First-principles data

* isolated slab with 2 metal-atom layers built from bulk ferroelectric Pca21 ZrO2 in the (001) orientation, c as the polar axis, uptake of 2 H2O per surface in a 27 Å² cell: r2SCAN on r2SCAN+rVV10 geometries (remark: the same calculation in r2SCAN+rVV10 missed its lab check; includes the effect of the field from its faces' net charge; it may have no barrier to the lower form; rough, as the bare film leaves this phase; only metastable) mean H2O uptake energy per molecule, relative to the adsorbate-free film (negative if downhill) -1.194 eV
* isolated slab with 8 metal-atom layers built from bulk ferroelectric Pca21 HfO2 in the (011) orientation, [001] polar axis, 1 N per 37 Å² cell replacing O on the positive side, each paired with one H⁺ added to the negative side: r2SCAN+rVV10 (remark: not checked against measurements; the bare film is only metastable) energy change ΔE on adding charges to the faces of the bare film by uptake of NH3 and loss of H2O (per pair, negative when favoured) 0.284 eV
* isolated slab with 6 metal-atom layers built from bulk ferroelectric Pca21 Hf0.5Zr0.5O2 in the (001) orientation, polarized along c, alternating planes of hafnium and zirconium, F⁻ attached to the positive face and fluorine substituted for oxygen on the negative face, 1 of each per 26 Å²: one-shot HSE06 on r2SCAN+rVV10 orbitals and geometries (remark: not checked against measurements; rough, as the bare film leaves this phase) energy change ΔE on adding charges to the faces of the bare film by uptake of HF and loss of H2O (per pair, negative when favoured) -1.031 eV